Calculated properties

In$_2$TeSe (R3m, No. 160), ultrathin sheet, layer number N = 1; r²SCAN+D3(BJ) (remark: doubtful: it includes the strain energy of another functional's geometry); formation energy: -0.48 eV/atom
CaCuP (P6$_3$/mmc, No. 194); optB86b-vdW (remark: doubtful: it includes the strain energy of another functional's geometry); formation energy: -0.92 eV/atom
SiGe2N4 (Imma); PET-OMat-S+D3(BJ) (machine-learned potential); formation energy: -0.50 eV/atom
TiSnS4 (Imma); DFT (PBE); formation energy: -0.78 eV/atom
SnGe$_4$ (C2/m, No. 12); MACE-MPA-0 (machine-learned potential); formation energy: 0.04 eV/atom
Ba$_2$SnPbO$_6$ (I4/m, No. 87); SevenNet-l3i5 (machine-learned potential); formation energy: -1.93 eV/atom
Bi$_3$SbS$_2$Te$_2$Se$_2$ (Cm, No. 8); r²SCAN+rVV10; formation energy: -0.36 eV/atom
Mo$_3$InTe$_3$ (P6$_3$/m, No. 176); DFT (PBE); formation energy: -0.25 eV/atom
TiNbSi$_2$ (Immm, No. 71); PET-OMat-S (machine-learned potential); formation energy: -0.45 eV/atom
Gd3InN (Pm-3m); PET-OMat-S (machine-learned potential); formation energy: -0.99 eV/atom
TlAlSSe (R3m); DFT-LDA; formation energy: -0.81 eV/atom
B2 NiAl (Pm$\bar{3}$m, No. 221); DFT-LDA; formation energy: -0.72 eV/atom [experimental value: formation enthalpy = -120 kJ/mol (B2)]
Ag$_2$As$_2$S$_3$TeSe$_2$ (Cm, No. 8); DFT (PBE); formation energy: 0.01 eV/atom
Mo2ReS3Se3 (Cm); optB88-vdW (remark: doubtful: it includes the strain energy of another functional's geometry); formation energy: -0.64 eV/atom
PtSeTe (P3m1); r2SCAN meta-GGA (remark: doubtful: it includes the strain energy of another functional's geometry); formation energy: -0.42 eV/atom
TaWCN (Pmm2); DFT (PBE); formation energy: -0.64 eV/atom
SnGeRhVTe$_6$, ultrathin sheet; DFT (PBE); formation energy: -0.17 eV/atom
Pt$_3$Ni$_5$Si$_4$ (P3m1, No. 156); SevenNet-0 (machine-learned potential); formation energy: -0.55 eV/atom
Sn$_2$GeSi$_5$ (Amm2, No. 38); r2SCAN meta-GGA; formation energy: 0.10 eV/atom
Sc$_3$B$_5$As$_7$P (Pm, No. 6); DFT (PBEsol); formation energy: -0.24 eV/atom
HgZn$_4$Se$_3$Te$_2$ (R3m, No. 160); PET-OMAD-S (machine-learned potential); formation energy: -0.46 eV/atom
ordered Ba₃Si₀.₅Ge₀.₅I₂ (Fdd2); DFT (PBE); formation energy: -1.25 eV/atom
GaAl$_2$As$_3$ (P3m1, No. 156); SCAN (remark: doubtful: it includes the strain energy of another functional's geometry); formation energy: -0.53 eV/atom
Sb$_4$SeS$_5$ (Cm, No. 8); PET-OMAD-S (machine-learned potential) (remark: doubtful: it includes the strain energy of another functional's geometry); formation energy: -0.25 eV/atom